Computed values

- a free-standing (011) film of 8 cation layers cut from monoclinic (P21/c) HfO2, at +1.5% biaxial strain, bare: HSE06 on r²SCAN+rVV10 geometries (remark: not checked against measurements; the k-mesh can miss a band edge) depth of the bulk conduction band minimum below the mean vacuum level of the two faces 1.31 eV
- a free-standing (100) film of 8 cation layers cut from tetragonal (P42/nmc) Hf0.5Zr0.5O2, indexed on a 3.6 × 3.6 × 5.2 Å cell, Hf and Zr in alternate planes, with 5 H2O taken up on each face per 37 Å² cell: r²SCAN+rVV10 (remark: not checked against measurements; some molecules are loosely bound and turn easily; sensitive to the arrangement of H; the k-mesh can miss a band edge) electron affinity from the bulk band edge for the surface with the higher vacuum level 1.40 eV, EA (bulk band edge, lower-vacuum-level surface) 0.74 eV